First-principles data

compound  symmetry  system  functional  remark  mean distance to the nearest neighbour [Å]  distance between the film's outermost nuclei [Å]  shortest distance between two atoms [Å]
ordered Sc₀.₅Ga₀.₅N  R-3m, no. 166  (10-10) face, film thickness 4.5 Å  HSE06  -  1.922  4.399  1.744
SrBa₂Cl₆  Immm, no. 71  (110) face, film thickness 8.2 Å  HSE06  -  3.058  6.334  2.979
Al₅Cu₂Co₂Ir  C2/m, no. 12  (010) face, film thickness 6.0 Å  r2SCAN  -  2.428  4.209  2.356
RbSb2  C2/m  (110) surface, 15.9 Å film  PBEsol  -  3.073  15.36  2.696
Ni₃Co  P-6m2, no. 187  (11-20) face, film thickness 3.7 Å  PBEsol  -  2.314  2.291  2.238
VTiO₄  P2₁/m, no. 11  (010) face, film thickness 7.3 Å  HSE06  -  1.733  6.240  1.634
CoTi2Ge2  P4/mbm  (100) surface, 6.1 Å film  r2SCAN  -  2.425  5.426  2.324
FeAgCs₂Cl₆  Fm-3m, no. 225  (110) face, film thickness 14.3 Å  HSE06  not the ground state  2.672  14.29  2.250